According to GGA-PBE, a (112̄0) slab of CGe₂Sn₃ (P3m1) (8.1 Å film) (remark: doubtful: it includes the strain energy of another functional's geometry) has a surface energy per unit area of 0.45 J m⁻².

At the optB88-vdW level, HfO₈Zr₃ (I4̄2m) (remark: doubtful) shows a directional harmonic mean hole mass ⟨1/m_h*⟩⁻¹ of 1.538 m_0.

At the PET-OMAD-S (machine-learned potential) level, an isolated sheet of NbPdS₆Ta shows an E_form of -0.90 eV/atom.

At the r²SCAN level, a (0 1 0) slab of beta-gold monoselenide (C2/m) (5.6 Å film) (remark: doubtful: it includes the strain energy of another functional's geometry) shows a surface energy per unit area of 0.82 J m⁻².

According to PET-OMat-S (machine-learned potential), a neutral missing N atom (v_N) (site 3 of 6) in Al₂GaN₃ (P3m1) (48-atom cell, from the pure elements) has an energy of formation of 3.04 eV.

Experimentally, Ag (Fm-3m) has a mean surface energy of 1.14 J/m² (crystal-vapour). At the LDA level, the (110) surface of Ag (Fm-3m) (8.5 Å film) shows a surface energy per unit area of 1.38 J m⁻².

At the rev-vdW-DF2 level, an isolated sheet of orthorhombic germanium monosulfide (Pnma) (3 layers) shows a cleaving energy of 0.50 J m⁻².

At the PET-OMAD-S (machine-learned potential) level, a (0 0 1) slab of Ag₂HgSr (Cmcm) (3.8 Å film) shows a surface energy per unit area of 0.79 J m⁻².